Calculated properties

At the r2SCAN molecular dynamics level, the recoil ejection of In from the surface of uncovered In0.5Ga0.5As(110) substrate (PKA: In with 3 In–As bonds to the surface, depth from topmost atom: 0.71 Å, E_PKA = 6.059 eV, direction: outward normal, cell: 1.46 nm², temperature: 0 K, one trajectory) shows a force pulling the In atom back toward the surface at 16.68 fs of 1.74 eV/Å, a force pulling the In atom back toward the surface at 35.16 fs of 2.12 eV/Å, a force pulling the In atom back toward the surface at 52.34 fs of 1.23 eV/Å, a force pulling the In atom back toward the surface at 74.9 fs of 0.67 eV/Å, a force pulling the In atom back toward the surface at 98.77 fs of 0.68 eV/Å and a force pulling the In atom back toward the surface at 119.97 fs of 0.88 eV/Å.